tetragonal Rh2ZnIn2 (space group P4/mbm), (100) face, 13.0 Å film / vdW-DF2 (remark: doubtful: it includes the strain energy of another functional's geometry) / E_surf: 1.1 J/m²
Al, (10-11) slab, about 11 Å thick, with Cu for the outermost Al / optB86b-vdW / vacuum work function: 4.4 eV
orthorhombic InGaPAs (space group Pmm2), (010) face, 14.2 Å film / HISS / theoretical energy gap: 1.4 eV
cubic Hf2MnRh (space group Fm-3m), (110) face, 4.5 Å film / PBEsol+SOC / E_surf: 2.2 J/m²
tetragonal BaIr2GaSn (space group P4/nmm), (100) face, 4.4 Å film / HSE (remark: doubtful: it includes the strain energy of another functional's geometry) / E_surf: 0.8 J/m²
tetragonal Ba2Ca2PBiO (space group I4mm), neutral barium-site vacancy (14-fold site), 35-atom cell / r²SCAN (remark: doubtful: the moment doesn't fit the electron count, so bands are partly filled on this k-mesh) / net spin magnetic moment per cell: 1 Bohr magnetons / largest atomic spin magnetic moment: 0.283 Bohr magnetons
tetragonal Sn6SiO8 (space group I-4m2), lithium on the tin site, 1 in 12 / r²SCAN / a-axis lattice constant: 7.198 Å / c: 10.29 Å / average bond length at the dopant site (2 nearest neighbors): 1.869 Å / atomic volume change ΔΩ/Ω0: -4.103 %
tetragonal Ca5Ag4Zn (space group P4/mmm), (110) face, 10.3 Å film / r2SCAN+D4 / E_surf: 0.7 J/m²